Crystal & Space group & Case & Theory & Result \\
\hline
Rb$_2$PtSe$_2$ & #71 & - & r²SCAN+rVV10 & atomic volume 33.6 Å³/atom \\
tellurantimony (Sb$_2$Te$_3$) & - & temperature: 600 & a constant relaxation time in r²SCAN with spin-orbit coupling & Seebeck coefficient α (no doping, 600 K) 72 uV/K \\
Li$_5$ZrTaO$_7$ & #12 & - & HSE06 & atomic volume 9.8 Å³/atom \\
Ba2IrNbO6 & P4/mmm & - & r2SCAN & total magnetic moment per atom 0.00 Bohr magnetons per atom \\
KHg$_2$InO$_4$ & #12 & gap: HSE06, wavelength: 589, thickness: 500 & r²SCAN with independent particles and HSE06's gap, at long wavelengths & static refractive index in the independent-particle approximation 2.00; long-wavelength birefringence in the independent-particle approximation 0.360 \\
Cs$_2$LiVO$_4$ & #31 & - & r2SCAN & density 4.37 g cm⁻³; decomposition energy (negative if stable) 35 meV per atom; cohesive energy 4.79 eV/atom \\
Cs$_3$Nb(O$_2$)$_4$ & #121 & - & r²SCAN with independent particles and HSE06's gap & electronic contribution to the relative permittivity at the independent-particle level 2.98; Abbe number V$_d$ 46.5; polarization anisotropy of the absorption onset 0.06 eV; linear absorption coefficient at a wavelength of 589 nm 0.00 per μm \\
RbTiF5 & P4/m & - & r2SCAN & density 3.08 g cm⁻³; decomposition energy (negative if stable) 29 meV per atom; cohesive energy 4.97 eV/atom \\